Computed values

AuInSn in P42/mmc by r2SCAN+SOC → density of states within about 0.4 eV of the Fermi level 0.337 states/eV per atom
LiLa2ReO6 in P21/c, neutral Re vacancy, 40-atom cell by HSE → calculated widest gap near the Fermi level 2.054 eV, calculated gap between filled and empty levels 0.274 eV, net spin moment of the cell 1 μB, largest spin moment on one atom 0.464 μB
Se2 Ta5 in I4/mmm, two-dimensional (2D) nanosheet, 1L nanosheet by r2SCAN+D3(BJ) → work function 3.9 eV
Al4 Mg1 Sr1 in P6/mmm by GGA-PBEsol (remark: without LO-TO splitting) → top optical phonon 320 cm⁻¹
Ir1 O6 Sc3 in R$\bar{3}$, neutral Ir vacancy (site 2 of 2), 40-atom cell, chemical potentials of the pure elements by r²SCAN (remark: doubtful: the run may have ended in a false, metastable or unconverged electronic or spin state) → defect formation energy 1.5 eV
Au8 Cu1 in I4/mmm by EAM (force field) → elastic constant C44 31.02 GPa, Poisson's ratio (Hill average) 0.454, longitudinal speed of sound in a polycrystal 3.263 km/s, transverse speed of sound in a polycrystal 0.944 km/s, elastic Debye temperature 126.8 K
LaBi3In4O12 in Pm by r²SCAN → mean distance from La to its 8 nearest neighbours 2.586 Å, mean distance from Bi to its 8 nearest neighbours 2.615 Å
CsRbC2 in Pnma, neutral C vacancy, 32-atom cell, from the pure elements by HSE (remark: doubtful: it includes the strain energy of another functional's geometry) → defect formation energy 3.4 eV
Cs1 Cu3 S1 Se1 in Cm by r²SCAN → lattice constant a 9.203 Å, lattice constant b 5.325 Å, lattice constant c 6.965 Å, density 4.228 g/cm³, mean distance to the nearest neighbour 2.415 Å, mean distance from Se to its 3 nearest neighbours 2.286 Å
Fe6GaAl in P4/mmm, Ni substituting for Fe (next to 4 Al and 8 Fe), 16.7% Ni by r2SCAN-L → density of states within about 0.4 eV of the Fermi level 0.600 states/eV per atom, spin polarisation near the Fermi level -51.00 %, net spin moment of the cell 12.15 μB, largest spin moment on one atom 2.482 μB
Ge1 Rh4 Sb3 Sr2 in P$\bar{4}$m2 by GGA-PBEsol → density of states within about 0.4 eV of the Fermi level 0.616 states/eV per atom
Ag1 Pt2 Sc1 in I4/mmm, Zr substituting for Sc, 1/8 substitution by r²SCAN → substitution energy 0.1 eV
Cl2 H1 Na1 in Pnnm by HSE → lattice constant a 5.887 Å, lattice constant b 6.944 Å, lattice constant c 4.208 Å, density 1.832 g/cm³, mean distance to the nearest neighbour 1.872 Å, mean distance from Cl to its nearest neighbour 1.549 Å
Ag1 Au4 Ca2 In6 Y4 Zn1 in Imm2 by HSE → density of states within about 0.4 eV of the Fermi level 0.288 states/eV per atom, energy of mixing from CaY2Au2AgIn3 and CaY2Au2ZnIn3 in the Imm2 structure -3.341 meV/atom
ordered SrS$_{0.25}$Se$_{0.75}$ in P2/c, Te substituting for Se (site 3 of 3), 1/12 substitution by r2SCAN+D4 → calculated widest gap near the Fermi level 2.616 eV, calculated gap between filled and empty levels 2.616 eV
AgInSbS4 in Imma by GGA-PBEsol → density of states within about 0.4 eV of the Fermi level 0.310 states/eV per atom
Ag1 O4 P1 Zn1 in I$\bar{4}$ by GGA-PBEsol → mean electronic relative permittivity 3.155, long-wavelength refractive index (mean over directions) 1.776
CaHfS3 in Pnma, (100) surface, 10.4 Å film by HSEsol → calculated smallest direct gap 2.646 eV
Fr2 Li1 Na3 P2 in Pm by HSE → calculated band gap 0.7 eV
V4GaS8 in F-43m, (001) surface, 14.3 Å film by r2SCAN+rVV10 (remark: doubtful: it includes the strain energy of another functional's geometry) → surface energy 0.5 J/m²
Ni2 Ta1 Te3 in P2$_{1}$/m by HSE06+D3(BJ) → calculated band gap 0.0 eV
Au1 Ba1 Ni1 Sn2, (100) thin film, thickness: approx. 9 Å, indexing: ordered cell, substitution: In for outermost Sn by HSE12s → calculated band gap 0.0 eV
SrYSe2F in P4/nmm, (100) surface, 8.1 Å film by HISS → electron affinity 3.6 eV
As2 Ba1 Cu2 O2 Sr3 in Pm by HSE → volume 22 Å³ per atom
SrCaCu2P2 in P-3m1, neutral Cu vacancy, 24-atom cell, from the pure elements by HSE (remark: doubtful: it includes the strain energy of another functional's geometry) → defect formation energy 1.0 eV
La6In2CO in Fm-3m, P substituting for C, 1 in 4 by BEEF-vdW → density of states within about 0.4 eV of the Fermi level 0.665 states/eV per atom
V2CdBr6, Ti substituting for V in a sheet, 1 in 10 by r²SCAN → net spin moment of the cell 29 μB, largest spin moment on one atom 2.714 μB
Cs1 Se3 Sn1 in P$\bar{1}$ by HSE → calculated band gap 2.1 eV
epsilon-Au$_{3}$In by HSE → density of states within about 0.4 eV of the Fermi level 0.276 states/eV per atom
W2Pt3Pd in Pmm2, neutral O interstitial, 36-atom cell by r2SCAN+D3(BJ) → density of states within about 0.4 eV of the Fermi level 0.498 states/eV per atom
Pb1 S2 Se1 Sn2 in Cmc2$_{1}$, (0 0 1) surface plane, film 8.8 angstroms in thickness by GGA-PBEsol → electron affinity 3.8 eV
Ga3 Sr1 Zn1 in Fmm2 by r2SCAN+SOC → volume 20 Å³ per atom